| Compound | Case | Functional | Remark | Result |
|---|---|---|---|---|
| bare m-ZrO2(-111) surface | surface Zr atom (bonded to 6 O, and to Cl of the adsorbate; 1.3 Å below the adsorbate-free surface's top heavy atom; one of 4 alike) beside the adsorbed product of the step TiCl3* → TiCl2* + Cl* (earlier: TiCl4 dissociates at its bond to Cl), surface concentration Γ = 0.75 nm⁻² | HSE06 ΔSCF on r2SCAN+rVV10 geometries | its lab check passed, but had no case like this; the product may have lower forms; less sure for a transition metal in a compound | zirconium 3d5/2 core-electron binding energy shift (ΔCEBE) from the same level in the substrate 0.20 eV |
| clean amorphous Al2O3 | Zr atom (bonded to 4 Cl, and to 2 O of the surface) of intact adsorbed ZrCl4, surface concentration Γ = 0.90 nm⁻² | PBEsol ΔSCF on r2SCAN+rVV10 geometries | not checked against measurements; one small patch, and a learned potential made the glass; at best metastable, as a reacted form is lower; less sure for a transition metal in a compound | ΔEB(Zr 3d5/2) relative to Zr bound to 4 Cl in ZrCl4(g) -0.99 eV |